First-principles data

amorphous InGaZnO<sub>4</sub> quenched at 270 K/ps, O atom (bonded to 1 In and 2 Ga; 2.63 Å from the defect) at an O vacancy holding one H (charge +1; as H on metal; the missing O was bonded to 2 In and 2 Ga; nearest metals Ga at 1.9 Å, In at 2.2 Å, Ga at 2.6 Å, In at 2.8 Å and In at 3.5 Å) by LAK on r2SCAN geometries (remark: such values missed their lab check; a learned potential made the glass) -> quadrupole coupling C_Q of ¹⁷O 4.42 MHz